Computed values

We ran HSE06+D3 on Ga₈Te₅Se₃ (Pm) (47% unlike-species pairs, Pm ordering) (remark: doubtful: the cell may not be fully relaxed) and found that its calculated VBM–CBM gap is 1.2 eV.

We ran MS0 on Ba₂CoAgN (P4/mmm) and found that its calculated VBM–CBM gap is 0.0 eV.

We ran PBEsol+D3(BJ) on Cd₃S₂Te (Cm) ((001) plane strained biaxially by +3%) and found that its calculated VBM–CBM gap is 0.5 eV.

When Ge₂ZrSnO₆ (P4/mmm) is calculated with GW (G₀W₀@HSE06), the calculated VBM–CBM gap is 2.2 eV.

We ran PBEsol+DMFT on CrNi₃Se₂S₂ (Cmm2) and found that its calculated VBM–CBM gap is 0.0 eV.

We ran HSE12s on Ta₈Cr (I4/mmm) and found that its calculated VBM–CBM gap is 0.0 eV.

When Hf₃TaCu₄ (P4/mmm) is calculated with TM, the calculated VBM–CBM gap is 0.0 eV.

When SnC₂N₂Se₂ (P1̄) is calculated with DFT-LDA, the calculated VBM–CBM gap is 2.0 eV.